First-principles data

When rhombohedral AuCrTe2 (R-3m) is calculated with GGA-PBEsol, the net spin moment is 0.7 μB per atom.
When a mercury atom occupying an indium lattice site (Hg(In)) (site 1 of 2) in trigonal InGaAlSb3 (P3m1) (on 1 of 6 sublattice sites) is calculated with r²SCAN+SOC (remark: doubtful: it includes the strain energy of another functional's geometry), the substitution energy E_sub is 0.8 eV.
When a neutral tin vacancy (V(Sn)) (site 1 of 3) in tetragonal La2Pd3IrSn4 (P-4m2) (30-site supercell) is calculated with N12 (remark: doubtful: the cell's symmetry or starting geometry may have kept it from a lower structure), the DOS within ~0.4 eV of EF is 0.704 states/eV per atom.
We ran r²SCAN on monoclinic Ga2BiSbS4 (P2/m) and found that its volume per atom is 23 Å³/atom.